PBEsol predicts that trigonal K$_2$SO$_3$ (dipotassium sulfite) [#164] has a mean electronic relative permittivity of 2.531, a long-wavelength refractive index (mean over directions) of 1.591 and a birefringence (extraordinary less ordinary index) of -0.036. HLE16 predicts that tetragonal AuAsO$_4$ [#82] has a mean electronic relative permittivity of 5.085, a long-wavelength refractive index (mean over directions) of 2.255 and a birefringence (extraordinary less ordinary index) of -0.699.